Simulation summary

formula; symmetry; functional; result
hexagonal RhZn3; P6_3/mmc, No. 194; r²SCAN; "average net Bader charge per Rh atom -0.71 e; average net Bader charge per Zn atom 0.24 e"
Sc2MgIn; Pmmm; r²SCAN; "per-atom electron population of the occupied Sc(3d) states 2.0; EF-referenced center of mass of the occupied Sc 3d partial DOS -1.04 eV; per-atom electron population of the occupied In(5s) states 1.3; EF-referenced center of mass of the occupied In 5s partial DOS -5.70 eV; per-atom electron population of the occupied In(5p) states 2.8; EF-referenced center of mass of the occupied In 5p partial DOS -2.15 eV"
orthorhombic ScB2C; Pbam, No. 55; r²SCAN; "Im ε_inter at ħω = 0.5 eV 31; Im ε_inter at ħω = 0.75 eV 23; Im ε_inter at ħω = 1 eV 15; Im ε_inter at ħω = 1.25 eV 13; Im ε_inter at ħω = 1.5 eV 12; Im ε_inter at ħω = 2 eV 8.6"
hexagonal La2Tc2Cl; P6_3/mmc, No. 194; r2SCAN+rVV10; "ratio of absorption cross-section to particle volume for a small sphere suspended in water at wavelengths of 400 to 700 nm 11 μm²/μm³; ratio of absorption cross-section to particle volume for a small sphere suspended in water at wavelengths of 700 to 1350 nm 3.9 μm²/μm³"